PBE+D3(BJ) run on Ta2WS6 (tantalum tungsten sulfide) (space group Cm, #8), +2% biaxial strain in the (001) plane, other dimensions held finished: near-Fermi-level density of states (DOS, window half-width ≈ 0.2 eV) = 0.542 states/eV per atom, E(ε) − E(0) = 11.71 meV/atom, mean in-plane stress σ_∥ (positive = tensile) = 5.147 GPa